DSH gives Mo5S6Se4 in Cm, monoclinic a theoretical direct gap Eg,dir of 1.997 eV.

DFT-HSE06 gives Zn5Cd3S6Se2 in P3m1, trigonal a theoretical direct gap Eg,dir of 1.837 eV and a mh* (harmonic average over directions) of 0.470 m_e.

TASK gives Cd4ZnSSe4 in Imm2, orthorhombic a theoretical direct gap Eg,dir of 2.112 eV.

DFT (LDA) gives rock-salt sodium bromide (+3.38% shear strain between [110] and [001]) a theoretical direct gap Eg,dir of 3.747 eV. Experimentally, unstrained NaBr (NaCl structure, Fm-3m) has a band gap of 7.5 eV (approximate value).

HSE06+D3 predicts that SbNS2Cl6 in Immm (at 1.5 GPa) has a theoretical direct gap Eg,dir of 2.734 eV.

TASK gives AlInBAs3 in Cm, monoclinic a theoretical direct gap Eg,dir of 1.214 eV.

DFT-PBEsol predicts that aluminum orthoniobate in I41md, tetragonal (on the lattice of GaNbO4) has a theoretical direct gap Eg,dir of 2.047 eV.

PBE0-1/3+SOC gives Be2MgSeS2 in Cc, monoclinic (+2.4% uniaxial strain along [001]) a theoretical direct gap Eg,dir of 5.246 eV, an energy difference ΔE with respect to the unstrained lattice of 3.320 meV/atom and a uniaxial normal stress (compression negative) of 2.517 GPa.

DD-RSH-CAM gives wurtzite carborundum (+2.25% shear strain between [11-20] and [1-100]) a theoretical direct gap Eg,dir of 5.292 eV. Measurements on unstrained SiC (cubic, F-43m) find a smallest direct gap of 6.0 eV (300 K).

GW (G₀W₀@r²SCAN) predicts that Ga2Se3 in I41md (+1.2% biaxial strain in the (001) plane) has a theoretical direct gap Eg,dir of 3.188 eV. Experimentally, unstrained Ga2Se3 (α, sphalerite, F-43m) has a smallest direct gap of 2.1 eV.

DD-RSH-CAM+SOC predicts that AlTl2NaF6 in Fm-3m, cubic has a theoretical direct gap Eg,dir of 7.237 eV.

GW (G₀W₀@HSE06) predicts that POFCl2 in P21/c (at 8 GPa) has a theoretical direct gap Eg,dir of 9.316 eV.